Calculated properties

compound & system & method & remark & result \\
\hline
cleavage of the In–As bond by HF in water for the In(OH)2(H2O)-AsH2 cluster model of InAs & 3 further explicit waters, etchant at 1 mol/L, a path on which the metal first binds the new group & B3LYP-D4/C-PCM & this method missed its lab check; the metal has fewer neighbors than in many solids, so may react far more easily than its film; the metal may hold too few waters; ωB97M-V's barriers on metals are below measured ones & ΔG(lower → upper point) at T = 25 °C using the barrier-determining pair from ωB97M-V 102.6 kJ/mol \\
α-PbO2-type TiO2 with 1 Si for Ti in 16 formula units & stress-free, space group C2 & HSE06 on r²SCAN+rVV10 geometries & not checked against measurements; the α-PbO2-type cell's phonons weren't tested & calculated VBM–CBM gap 4.09 eV \\
the gas-phase ligand exchange Ru(EtCp)(dmpd) + Al(CH3)3 → Ru(EtCp)(CH3) + Al(dmpd)(CH3)2 & dmpd: 2,4-dimethylpentadienyl & ωB97M-V//ωB97X-D3(BJ) & not checked against measurements & ΔH_rxn at 298 K 260.0 kJ/mol; Gibbs free energy of the products relative to the reactants at 100 °C and 1 bar 243.9 kJ/mol; Gibbs free energy of the products relative to the reactants at 200 °C and 1 bar 239.0 kJ/mol; Gibbs free energy of the products relative to the reactants at 300 °C and 1 bar 233.8 kJ/mol; Gibbs free energy of the products relative to the reactants at 400 °C and 1 bar 228.5 kJ/mol \\
reaction Cu(CH3N(CH3)CH2CH(CH2)O)(dmap)* → Cu(dmap)* + CH3N(CH3)CH2CH(CH2)O* on Al-terminated θ-CuAl2(001) & dmap: 1-dimethylamino-2-propoxide & harmonic transition-state theory on optB88-vdW//rev-vdW-DF2 & the same calculation in rev-vdW-DF2 missed its lab check on barriers; the surface itself rearranges; the barrier may be too low, as DFT didn't follow the whole path & log₁₀(k_−1/s⁻¹), reverse step, per site with θ = 1 for each reacting adsorbate, T = 300 °C 0.7 \\
α-cristobalite SiO2(101) with 4.9 single silanols per nm² & band of the C-C stretch of CH bonded to two C and Ru (the higher in wavenumber of 2 such; 2 modes per cell) at the reacting site after the step O-H* + RuCp2 → O-Ru(C5H5)* + CpH, 1.6 nm² cell & r²SCAN+rVV10 & such values missed their lab check in r2SCAN+rVV10; the product may have lower forms & intensity-weighted average harmonic wavenumber 1370 cm⁻¹; harmonic wavenumber ν̃ of the deuterated analogue (D instead of H) 1343 cm⁻¹ \\
CHCCH adsorbed on N-terminated ε-TaN(10-11) & - & optB88-vdW//rev-vdW-DF2 & the same calculation in rev-vdW-DF2 missed its lab check & energy of formation from CH4(g) and H2(g) 2.62 eV \\
clean Mo(110) surface & reaction [C5H7O2]* + Mo(NMe2)4 → NMe2* + [C5H7O2]Mo(NMe2)3* (Mo(NMe2)4 = tetrakis(dimethylamido)molybdenum) at a full inhibitor layer of acetylacetone (enol) (bound by Hacac → C5H7O2* + ½ H2; 3.3 per nm²), less one molecule per cell,, 1.54 nm² cell & optB88-vdW//r²SCAN+rVV10 & not checked against measurements; the reference layer relaxed to a lower form & energy change of reaction from isolated reactants to adsorbed products 1.82 eV \\
dissociative electron ionisation of an isolated TiOF2 molecule into TiOF⁺, atomic fluorine and 2 outgoing electrons & - & B2GP-PLYP-D3(BJ)//ωB97X-D3(BJ) & not checked against measurements & thermochemical onset at 0 K 14.05 eV \\
a free-standing (011) film of 8 cation layers cut from monoclinic (P21/c) ZrO2 & at +3% biaxial strain, bare & HSE06 on r²SCAN+rVV10 geometries & not checked against measurements; the k-mesh can miss a band edge & energy from the valence band maximum to the vacuum level (average of both surfaces) 6.95 eV; electron affinity averaged over both surfaces 1.81 eV; calculated VBM–CBM gap (counting any surface states) 5.14 eV \\
N-doped 2H-WSe2 (P63/mmc, 6.25% of Se sites substituted, 2.0×10²¹ cm⁻³) & bulk layered crystal, periodic array of neutral dopants, at the undoped r2SCAN+rVV10 lattice, no spin-orbit coupling & r²SCAN on r²SCAN+rVV10 geometries & not checked against measurements; its carriers are neither clearly free nor bound & ΔE_CBM (doped minus undoped, host cores aligned) 0.161 eV; Bloch character retained by the conduction band edge 84 %; proportion of the CBM wavefunction residing on N 0.6 % \\
gaseous SnFCl⁻ & doublet, anion of: chlorofluorotin & ωB97X-D3(BJ) & - & zero point energy (ZPE) 0.055 eV \\
the gas-phase reaction GaEt → Ga + Et & - & ωB97M(2)//PBE0-D3(BJ) & not checked against measurements & reaction enthalpy for bond cleavage at 298 K 239.2 kJ/mol \\
β-Si3N4(0001) with surface densities of 6.0 nm⁻² for NH2 and 6.0 nm⁻² for NH & band of the N-H stretch of hydrogen-bonded NH2 bonded to two Si (the higher in wavenumber of 2 such; one mode per cell) at the reacting site before the step N-MoF5* + NH3 → N-MoF4(NH2)* + HF (earlier: MoF6 binds at N-H and loses F as HF; one surface proton had also moved), 1.5 nm² cell & r²SCAN+rVV10 & not checked against measurements & IR intensity per cell with the field normal to the surface 150 km/mol \\
nitrogen incorporated in place of oxygen in an amorphous In-Ga-O network (In-to-Ga ratio of 2 to 1) & at an O site originally bonded to Ga at 1.86 Å, Ga at 1.94 Å, In at 2.26 Å, Fermi level at the conduction band minimum, against ½N2 and ½O2 & DD-PBE0 & a learned potential made the glass; not checked against measurements, and a related check on crystals missed; a single hole may be bound too weakly; one site in one model & defect formation energy, q = 0 4.78 eV \\
pseudomorphic Rh/V(110) & 1 monolayer & r²SCAN+rVV10 & the slab's magnetism may be an artefact & electron work function 4.62 eV; shortest interfacial bond length to substrate V 2.52 Å; net Bader charge per atom of the first layer -0.49 e; magnitude of the Hirshfeld spin moment per top-layer atom 0.00 Bohr magnetons; surface-layer d-band centre with respect to the Fermi level -1.96 eV \\
the gas-phase reaction TaBr4 → TaBr3 + Br & - & PBE0-D3(BJ) & a ground state's spin is unsure & reaction enthalpy for bond cleavage at 298 K 368.9 kJ/mol; entropy of reaction at 298 K and 1 bar 148 J/(mol K) \\